DFT (LDA) gives wurtzite AlN doped with 16.7% La on the cation sites ((0001)-oriented film at +1% biaxial strain, single Al40La8N48 special quasirandom structure) (remark: the same calculation in r2SCAN+rVV10 missed its lab check) an electronic dielectric constant in the basal plane of 5.57 and an out-of-plane optical dielectric constant (parallel to c) of 5.67.
r2SCAN+rVV10 gives wurtzite AlN alloyed with Ga and La at 16.7% and 16.7% of the cation sites, respectively (unstressed, disorder represented by a single Al32Ga8La8N48 quasirandom cell) (remark: this method missed its lab check) an electronic dielectric constant in the basal plane of 5.38 and an out-of-plane optical dielectric constant (parallel to c) of 5.43.